## Zr2TiMo3 (P6_3/mmc)
DFT-PBE results
magnetic moment per atom: 0.00 μ_B/atom

## Co3Rh (P6_3/mmc)
DFT (r2SCAN) results
magnetic moment per atom: 1.61 μ_B/atom

## Cs2Cd3Se4 (Ibam)
DFT-PBE results
magnetic moment per atom: 0.00 μ_B/atom

## NdZn2Al2 (I4/mmm)
DFT (r2SCAN) results
remark: 4f moments left out
magnetic moment per atom: 0.00 μ_B/atom